{"compound": "transition state for the gas-phase reaction of WCl5 with SiH(OSiH3)3 to give W(Si(OSiH3)3)Cl4 and HCl", "system": "doublet path; second reactant: a molecular model of a hydride; surface modeled: silica", "method": "ωB97X-D3(BJ)", "remark": "another of the model's groups binds in the highest saddle, which may lie too low", "magnitude of the imaginary frequency [cm-1]": 116, "W-O distance (additional bond between the two reactants) [Å]": 2.35, "W-O Mayer bond order (additional bond between the two reactants)": 0.22, "total Hirshfeld charge on the first reactant's atoms [e]": -0.11, "net spin population on the first reactant's atoms": 1.03}
{"compound": "Σ35 (513)[11-2] symmetric tilt grain boundary in bcc Ta", "method": "LAK + Landauer transport", "remark": "the same calculation in r2SCAN missed its lab check; may depend on the cell's size", "specific resistance [fΩ m²]": 1.09, "mean electron reflection probability [%]": 64.1, "Landauer conductance per area [×10¹⁵ S/m²]": 0.5906}
{"compound": "isolated neutral Cl–Pt atom pair", "system": "lowest state found, E_int/V_nn, with V_nn the nuclear repulsion energy", "method": "scalar-relativistic r²SCAN", "remark": "not checked against measurements; lacks spin-orbit coupling, which matters here", "screening function (1 Å apart)": 0.00695, "screening function (1.1 Å apart)": 0.00469, "screening function (1.2 Å apart)": 0.00313, "screening function (1.3 Å apart)": 0.00203, "screening function (1.4 Å apart)": 0.00125, "screening function (1.5 Å apart)": 0.000687}
{"compound": "niobium metal (Nb)", "space_group": "Im-3m, cubic", "system": "copper diffusion by exchange with a vacancy, replacing niobium, with a niobium-site vacancy as its partner", "method": "DFT-r2SCAN", "Bader charge of Cu (in the lowest state) [e]": -0.98, "magnetic moment of Cu (in the lowest state) [μB]": 0.0, "relaxation volume (in the lowest state) [Å³]": -14.5, "shortest Cu-Nb distance (in the lowest state) [Å]": 2.81}
{"compound": "ZrO2 (Pca2₁)", "system": "(001) thin film under -3% epitaxial strain, equal biaxial, single-domain, Cartesian 1 along the longest lattice vector, 3 along +P with fluorite as the zero of polarization", "method": "DFT (LDA)", "remark": "not checked against measurements", "elastic constant C11 [GPa]": 486, "elastic constant C22 [GPa]": 393, "elastic constant C33 [GPa]": 426, "elastic constant C23 [GPa]": 165, "elastic constant C13 [GPa]": 163, "elastic constant C12 [GPa]": 236}
{"compound": "Hf(OMe)4 adsorbed on Ru(0001), with a quarter layer of O in hcp hollows (2×2)", "system": "coverage 0.99 per nm², intact", "method": "vdW-DF2", "shortest bond from adsorbate Hf to surface O [Å]": 2.21}
{"compound": "gas-phase reaction SbH2(NHtBu) → SbH + tBuNH2", "method": "CCSD(T)//PBE0-D3(BJ)", "remark": "not checked against measurements", "reaction enthalpy at 298 K [kJ/mol]": 69.9}
{"compound": "(Si2Ga)≡N• dangling bond near the Si3N4/polar Al0.25Ga0.75N interfaces", "system": "1.1 Å into the amorphous Si3N4 from interface 1, the metal face, (0001), of Al0.25Ga0.75N against Si3N4", "method": "DFT-HSE06", "remark": "one site in one model; this method missed its lab check", "isotropic N-14 hyperfine coupling of the atom with the most spin (charge state 0) [MHz]": 39.0}
{"compound": "substitutional N on the O site at the 90° head-to-tail (011) domain wall of orthorhombic Pca2_1 Hf0.5Zr0.5O2", "system": "a twin that exchanges b and c, by the operation (a,c,b), cations ordered in planes that alternate along a, charge -1, defect at (0.25, 0.75, 0.75) of the non-polar parent's cell, 3-fold O site, one defect per 75 Å² of wall, wall moving with oxygen staying in its cation tetrahedron", "method": "HSE06 on r²SCAN+rVV10 geometries", "remark": "not checked against measurements", "barrier for the same area of wall without the defect [eV]": 0.041}
{"compound": "cyclo[C(CHCH3)CHCHCHCH]* → cyclo[C(CHCH2)CHCHCHCH]* + H* on Rh(111)", "method": "harmonic transition-state theory on rev-vdW-DF2", "remark": "this method missed its lab check on barriers", "log10 of the forward rate constant in s⁻¹ (200 °C)": 7.4, "log10 of the forward rate constant in s⁻¹ (300 °C)": 8.3, "log10 of the forward rate constant in s⁻¹ (400 °C)": 9.0, "log10 of the backward rate constant in s⁻¹ (300 °C, per site at unit coverages)": 6.5, "log10 of the reaction probability per collision from the gas (300 °C)": 0.0}
{"compound": "reaction Ir(C2H5)(CO)3* + H* → Ir(CO)3* + C2H6* on the Al/Ir-terminated IrAl(110) surface", "method": "r²SCAN+rVV10//rev-vdW-DF2", "remark": "the same calculation in rev-vdW-DF2 missed its lab check", "activation barrier from the separately adsorbed reactants [eV]": 1.12}
{"compound": "splitting of adsorbed CH3NH2 into adsorbed CH3NH and one hydrogen adatom on the silicon-terminated (10-11) plane of hexagonal MoSi2", "method": "harmonic transition-state theory on RPBE//rev-vdW-DF2", "log10 of the forward rate constant in s⁻¹ (200 °C)": 4.5, "log10 of the forward rate constant in s⁻¹ (300 °C)": 6.0, "log10 of the forward rate constant in s⁻¹ (400 °C)": 7.1, "log10 of the backward rate constant in s⁻¹ (300 °C, per site at unit coverages)": 2.5, "log10 of the reaction probability per collision from the gas (300 °C)": -6.2}